Compound, Symmetry, Theory, Calculated band gap [eV]
yttrium silver oxide YAgO2, "P63/mmc, hexagonal", DFT (LDA), 2.77
TbY2AuZn2, P-3m1, hybrid DFT (HSE06), 0.00